Computed values

crystal & space group & system & method & result \\
\hline
1T-chromium ditelluride & - & 2D slab, number of layers: 3 & r2SCAN+rVV10 & electron work function 5.56 eV \\
Bi$_4$S$_3$Se$_3$ & C2/m, #12 & - & HSE06@PBE & calculated minimum vertical band gap 0.613 eV \\